First-principles data

WC gives a (0001) slab of rhombohedral CoMgO3 (R-3, rhombohedral) (film 9.0 angstroms in thickness) a net moment of 0.20 μB per atom.
DFT (PBEsol) gives a (1 1 0) slab of orthorhombic AlHfNTi2 (Cmcm, orthorhombic) (film 6.0 angstroms in thickness) a work function of 3.57 eV.